Calculated properties

crystal	case	theory	remark	spin moment change Δms of the FM slab on coating [μB per molecule]
pristine Co(0001)	ordered monolayer of the alkyne C6H10 (R-C≡CH → RCC* + ½ H2, R = butyl), molecular coverage 3.81 nm⁻², 1 per periodic cell	BEEF-vdW on rev-vdW-DF2 geometries	not checked against measurements; uncertain by about 0.2 μB	-1.2